Simulation summary

Task: estimate the r2SCAN result for CaCd2As2 (space group #164).
Answer: mass-specific isochoric heat capacity at 298 K 0.290 kJ/(kg K)

Q: What does r²SCAN+rVV10 give for GeSi2Se6 (space group #15)?
A: The mass-specific isochoric heat capacity at 298 K is 0.337 kJ/(kg K).

Q: What does r²SCAN+rVV10 give for CuAu-type CuInTe2?
A: The mass-specific isochoric heat capacity at 298 K is 0.223 kJ/(kg K).

Q: What does r²SCAN+U give for LaCu3Co4O12 (space group #204)?
A: The mass-specific isochoric heat capacity at 298 K is 0.469 kJ/(kg K).

Task: estimate the r²SCAN+rVV10 result for C10H10Br4MnN2 (space group #15).
Answer: mass-specific isochoric heat capacity at 298 K 0.552 kJ/(kg K)

Q: What does r²SCAN+rVV10 give for CsGdHgSe3 (space group #63)?
A: The mass-specific isochoric heat capacity at 298 K is 0.201 kJ/(kg K).

Q: What does r2SCAN give for SrAu2O4 (space group #88)?
A: The mass-specific isochoric heat capacity at 298 K is 0.252 kJ/(kg K).

Q: What does r2SCAN give for AlTaO4 (space group #88)?
A: The mass-specific isochoric heat capacity at 298 K is 0.374 kJ/(kg K).

Q: What does r²SCAN+rVV10 give for ordered In0.5Ga0.5As0.5P0.5 (space group #160)?
A: The mass-specific isochoric heat capacity at 298 K is 0.315 kJ/(kg K).

Task: estimate the r2SCAN result for half-Heusler LiAlSi.
Answer: mass-specific isochoric heat capacity at 298 K 1.01 kJ/(kg K)

Task: estimate the r²SCAN+rVV10 result for B2H6 (space group P21/c).
Answer: mass-specific isochoric heat capacity at 298 K 2.58 kJ/(kg K)

Task: estimate the r²SCAN+U result for CoPO4 (space group Pna21).
Answer: mass-specific isochoric heat capacity at 298 K 0.639 kJ/(kg K)

Task: estimate the r²SCAN+U result for Mg(VO)2(PO4)2 (space group #14).
Answer: mass-specific isochoric heat capacity at 298 K 0.698 kJ/(kg K)

Q: What does r²SCAN+U give for FeSc(AsO4)2 (space group #119)?
A: The mass-specific isochoric heat capacity at 298 K is 0.574 kJ/(kg K).

Task: estimate the r2SCAN result for CdP2 (space group #33).
Answer: mass-specific isochoric heat capacity at 298 K 0.376 kJ/(kg K)

Task: estimate the r²SCAN+U result for LaCr(PO4)2 (space group #147).
Answer: mass-specific isochoric heat capacity at 298 K 0.514 kJ/(kg K)

Q: What does r²SCAN+rVV10 give for Mg3SnTe4 (space group #13)?
A: The mass-specific isochoric heat capacity at 298 K is 0.276 kJ/(kg K).

Task: estimate the r2SCAN result for BaY2Si2O7F2 (space group #2).
Answer: mass-specific isochoric heat capacity at 298 K 0.488 kJ/(kg K)

Task: estimate the r2SCAN result for Ba3Ge2B6O16 (space group #2).
Answer: mass-specific isochoric heat capacity at 298 K 0.467 kJ/(kg K)

Q: What does r2SCAN give for Ba7Nb(BO3)6 (space group #148)?
A: The mass-specific isochoric heat capacity at 298 K is 0.397 kJ/(kg K).

Q: What does r²SCAN+U give for β-NiB4O7?
A: The mass-specific isochoric heat capacity at 298 K is 0.689 kJ/(kg K).

Task: estimate the r2SCAN result for zincblende BP (space group #216).
Answer: mass-specific isochoric heat capacity at 298 K 0.690 kJ/(kg K)

Task: estimate the r²SCAN+U result for CrSbO4 (space group #65).
Answer: mass-specific isochoric heat capacity at 298 K 0.443 kJ/(kg K)

Task: estimate the r2SCAN result for marcasite FeTe2 (space group Pnnm).
Answer: mass-specific isochoric heat capacity at 298 K 0.225 kJ/(kg K)

Q: What does r2SCAN give for BaLaSi4N7 (space group #186)?
A: The mass-specific isochoric heat capacity at 298 K is 0.431 kJ/(kg K).

Task: estimate the r2SCAN result for Na2ThF6 (space group P321).
Answer: mass-specific isochoric heat capacity at 298 K 0.508 kJ/(kg K)

Task: estimate the r²SCAN+rVV10 result for RbLiSe (space group #129).
Answer: mass-specific isochoric heat capacity at 298 K 0.408 kJ/(kg K)

Task: estimate the r²SCAN+rVV10 result for Cu2CrSe4 (space group #121).
Answer: mass-specific isochoric heat capacity at 298 K 0.326 kJ/(kg K)

Task: estimate the r2SCAN result for YSc2N3 (space group Immm).
Answer: mass-specific isochoric heat capacity at 298 K 0.534 kJ/(kg K)

Task: estimate the r2SCAN result for GeO2 (space group #33).
Answer: mass-specific isochoric heat capacity at 298 K 0.498 kJ/(kg K)